[LDA] ZnCaBr₂ (space group R-3m): average electronic part of the relative permittivity = 3.548, static refractive index n(0) averaged over directions = 1.884, ne − no = -0.105